DFT results

1. hexagonal SrMg3Cu2 (space group P6/mmm): r²SCAN Drude plasma frequency 4.82 eV, Fermi velocity v_F (rms) 6.63 ×10⁵ m/s, interconnect figure of merit ρλ 15.2 ×10⁻¹⁶ Ω m², lowest plasma frequency ω_p 3.90 eV, largest principal plasma frequency 6.27 eV, best-axis ρλ 9.61 ×10⁻¹⁶ Ω m²
2. rhombohedral MgPt3O8 (space group R-3m): r²SCAN+rVV10 Drude plasma frequency 0.62 eV, Fermi velocity v_F (rms) 1.72 ×10⁵ m/s, interconnect figure of merit ρλ 229 ×10⁻¹⁶ Ω m², lowest plasma frequency ω_p 0.48 eV, largest principal plasma frequency 0.68 eV, best-axis ρλ 191 ×10⁻¹⁶ Ω m²
3. cubic MoCrMn4 (space group F-43m): r²SCAN Drude plasma frequency 1.71 eV, Fermi velocity v_F (rms) 1.53 ×10⁵ m/s, interconnect figure of merit ρλ 27.4 ×10⁻¹⁶ Ω m²
4. tetragonal Y2Ni3AuSn4 (space group P-4m2): r²SCAN Drude plasma frequency 4.82 eV, Fermi velocity v_F (rms) 6.66 ×10⁵ m/s, interconnect figure of merit ρλ 14.5 ×10⁻¹⁶ Ω m², lowest plasma frequency ω_p 4.45 eV, largest principal plasma frequency 5.00 eV, best-axis ρλ 13.2 ×10⁻¹⁶ Ω m²
5. orthorhombic BaPdGe2 (space group Cmcm): r²SCAN Drude plasma frequency 4.32 eV, Fermi velocity v_F (rms) 5.40 ×10⁵ m/s, interconnect figure of merit ρλ 15.1 ×10⁻¹⁶ Ω m², lowest plasma frequency ω_p 2.37 eV, largest principal plasma frequency 5.49 eV, best-axis ρλ 9.31 ×10⁻¹⁶ Ω m²
6. orthorhombic Hf3Cu2Ge3 (space group Cmcm): r²SCAN Drude plasma frequency 3.27 eV, Fermi velocity v_F (rms) 3.95 ×10⁵ m/s, interconnect figure of merit ρλ 19.4 ×10⁻¹⁶ Ω m², lowest plasma frequency ω_p 2.98 eV, largest principal plasma frequency 3.60 eV, best-axis ρλ 15.8 ×10⁻¹⁶ Ω m²
7. orthorhombic Mg5Au6Ge (space group Cmmm): r²SCAN Drude plasma frequency 6.17 eV, Fermi velocity v_F (rms) 9.54 ×10⁵ m/s, interconnect figure of merit ρλ 13.1 ×10⁻¹⁶ Ω m², lowest plasma frequency ω_p 5.80 eV, largest principal plasma frequency 6.61 eV, best-axis ρλ 11.3 ×10⁻¹⁶ Ω m²
8. tetragonal SrNb5O8 (space group P4/m): r²SCAN Drude plasma frequency 2.37 eV, Fermi velocity v_F (rms) 4.66 ×10⁵ m/s, interconnect figure of merit ρλ 42.1 ×10⁻¹⁶ Ω m², lowest plasma frequency ω_p 2.17 eV, largest principal plasma frequency 2.73 eV, best-axis ρλ 36.9 ×10⁻¹⁶ Ω m²
9. Zr3Ru3Ge2B (space group P-62m): r²SCAN Drude plasma frequency 3.53 eV, Fermi velocity v_F (rms) 4.58 ×10⁵ m/s, interconnect figure of merit ρλ 18.7 ×10⁻¹⁶ Ω m², lowest plasma frequency ω_p 1.34 eV, largest principal plasma frequency 5.81 eV, best-axis ρλ 6.96 ×10⁻¹⁶ Ω m²
10. triclinic Mn3Se2S2 (space group P-1): r²SCAN Drude plasma frequency 1.21 eV, Fermi velocity v_F (rms) 2.88 ×10⁵ m/s, interconnect figure of merit ρλ 103 ×10⁻¹⁶ Ω m², lowest plasma frequency ω_p 0.77 eV, largest principal plasma frequency 1.65 eV, best-axis ρλ 65.6 ×10⁻¹⁶ Ω m²
11. cubic Cs4KHg3F12 (space group Im-3m): r²SCAN Drude plasma frequency 1.12 eV, Fermi velocity v_F (rms) 1.74 ×10⁵ m/s, interconnect figure of merit ρλ 74.0 ×10⁻¹⁶ Ω m², transport spin polarization -100 %
12. tetragonal CoPd8 (space group I4/mmm): r²SCAN Drude plasma frequency 5.66 eV, Fermi velocity v_F (rms) 4.26 ×10⁵ m/s, interconnect figure of merit ρλ 8.51 ×10⁻¹⁶ Ω m², lowest plasma frequency ω_p 5.65 eV, largest principal plasma frequency 5.68 eV, best-axis ρλ 8.32 ×10⁻¹⁶ Ω m²